r2SCAN gives trigonal InFeCdS₄ (space group #156) a net magnetization μ₀M with unconstrained spin directions of 0.00 T and a net magnetic moment per magnetic atom with unconstrained spin directions of 0.00 μ_B. r2SCAN gives hexagonal MnSrO₂ (space group #186) a net magnetization μ₀M with unconstrained spin directions of 0.00 T and a net magnetic moment per magnetic atom with unconstrained spin directions of 0.00 μ_B. r2SCAN predicts that hexagonal GaMnY (space group #189) has a net magnetization μ₀M with unconstrained spin directions of 0.00 T and a stabilization energy of the lowest collinear or noncollinear state relative to the ferromagnet of 213 meV per magnetic atom. r2SCAN gives trigonal Fe₂SrO₂S₂ (space group #164) a net magnetization μ₀M with unconstrained spin directions of 0.00 T and a net magnetic moment per magnetic atom with unconstrained spin directions of 0.00 μ_B.